Simulation summary

With r²SCAN, we obtain for CdBaCs<sub>2</sub>As<sub>2</sub> (Pccm) an energy relative to the P-4m2 order of -8.135 meV/atom.
Calculations on CsK3S2 (I-42d) with r²SCAN yield an energy relative to the P-4m2 order of -4.583 meV/atom.
Calculations on In4PAsSb2 (Pmm2) with HSE (remark: doubtful: it includes the strain energy of another functional's geometry) yield an energy relative to the P-4m2 order of -5.861 meV/atom.
Calculations on Zn<sub>2</sub>NiIr<sub>2</sub>OsTa<sub>2</sub> (C2) with GGA-PBEsol (remark: doubtful) yield an energy relative to the P-4m2 order of 6.814 meV/atom.
With N12, we obtain for MgCaRb<sub>2</sub>Sb<sub>2</sub> (P2<sub>1</sub>/m) (remark: doubtful: it includes the strain energy of another functional's geometry) an energy relative to the P-4m2 order of 11.34 meV/atom.
Calculations on BiIn<sub>4</sub>As<sub>2</sub>Sb (C222) (C222 order) with r²SCAN yield an energy relative to the P-4m2 order of 0.434 meV/atom.
Calculations on CuGaS2 (Ima2) with r²SCAN yield an energy relative to the P-4m2 order of 45.27 meV/atom.
Calculations on Cs3RbSe2 (Ibam) with HISS+SOC (remark: doubtful: it includes the strain energy of another functional's geometry) yield an energy relative to the P-4m2 order of -2.857 meV/atom.
With GGA-PBEsol, we obtain for Ga<sub>3</sub>BP<sub>4</sub> (I-42m) (Fmm2 order) an energy relative to the P-4m2 order of -56.84 meV/atom.
With HSE, we obtain for ordered HgS<sub>0.25</sub>Se<sub>0.5</sub>Te<sub>0.25</sub> (Pmm2) (remark: doubtful: it includes the strain energy of another functional's geometry) an energy relative to the P-4m2 order of 1.516 meV/atom.
Calculations on ordered Hg<sub>0.5</sub>Cd<sub>0.5</sub>Se<sub>0.5</sub>Te<sub>0.5</sub> (Pmm2) (Pmm2 order with 67% unlike pairs) with DFT-LDA (remark: doubtful: it includes the strain energy of another functional's geometry) yield an energy relative to the P-4m2 order of 3.280 meV/atom.
Calculations on Hf2IrPtCu2Al2 (P4mm) with MS0 (remark: doubtful: it includes the strain energy of another functional's geometry) yield an energy relative to the P-4m2 order of 86.11 meV/atom.
Calculations on Al<sub>4</sub>Cu<sub>2</sub>MoNb (C222) with DFT-LDA (remark: doubtful: it includes the strain energy of another functional's geometry) yield an energy relative to the P-4m2 order of -2.875 meV/atom.
With HSE, we obtain for Tl2SbBi (F-43m) (remark: doubtful: it includes the strain energy of another functional's geometry) an energy relative to the P-4m2 order of 0.832 meV/atom.
With HSE, we obtain for ordered MgS<sub>0.25</sub>Se<sub>0.5</sub>Te<sub>0.25</sub> (C2) an energy relative to the P-4m2 order of -1.113 meV/atom.
With HSE, we obtain for Al<sub>2</sub>Ag<sub>2</sub>NiRhTi<sub>2</sub> (Fmm2) (remark: doubtful: it includes the strain energy of another functional's geometry) an energy relative to the P-4m2 order of 49.01 meV/atom.